DFT results

Q: What does r²SCAN give for Hf3TiB4 [Cmmm] (on the lattice of Hf3TiC4)?
A: The density of states within about 0.2 eV of the Fermi level is 0.428 states/eV per atom.

Task: estimate the SCAN result for SbTaN2O [Fmmm].
Answer: mean electron effective mass 0.20 electron masses